Calculated properties

At the DFT (r2SCAN) level, Cu2O [Pn-3m] shows a calculated E_g^dir of 0.79 eV. When it is measured, the band gap is 2.17 eV (0 K, direct).

At the r2SCAN+rVV10 level, AlSiAsS [P3m1, #156] shows a calculated E_g^dir of 2.33 eV.

At the DFT (r2SCAN) level, CuScAs2O7 [C2, #5] shows a calculated E_g^dir of 0.76 eV.

According to DFT (r2SCAN), WN2 [P6422, #181] has a calculated E_g^dir of 1.31 eV and a calculated electronic band gap E_g with SOC included of 1.13 eV.

According to DFT (r2SCAN), CrN2 [P-6m2, #187] has a calculated E_g^dir of 0.93 eV.

At the DFT (r2SCAN) level, Mg3MnH7 [P63/mmc, #194] shows a calculated E_g^dir of 2.10 eV.

At the DFT (r2SCAN) level, Cd5ZnO6 [C2/m, #12] shows a calculated E_g^dir of 0.23 eV.

According to DFT (r2SCAN), AgRhS2 [R-3m, #166] has a calculated E_g^dir of 1.19 eV.